Simulation summary

* Mo3WN2 (Pmm2): r²SCAN unit-cell parameter a 2.876 Å, b-axis lattice constant 4.191 Å, c 5.964 Å, theoretical density 11.54 g/cm3, nearest-neighbor distance averaged over all atoms 2.118 Å, smallest first-neighbour distance of nitrogen 2.111 Å
* HgSnBiSb (I2_12_12_1): OFR2 mean atomic volume 35.7 Å³ per atom